First-principles data

compound; symmetry; system; functional; result
BaAuPb3; I4mm, no. 107; -; PBEsol; heat of formation -0.4 eV atom⁻¹
NiTaO4; F222; on the lattice of FeTaO4; N12; net magnetic moment μ 0.0 μ_B/atom
Ag2B; P63/mmc, no. 194; -; PBEsol; "mean density of states in a window of roughly ±0.2 eV centred on E_F 0.344 states/eV per atom; G_H 38.48 GPa; Young's modulus E in the Hill approximation 105.0 GPa; single-crystal elastic constant C11 157.2 GPa; single-crystal elastic constant C12 95.32 GPa; single-crystal elastic constant C13 120.4 GPa"
ScCu4Zn; F-43m, no. 216; -; PBEsol; lowest Γ-point phonon frequency excluding acoustic modes (imaginary reported as negative) 95.45 cm-1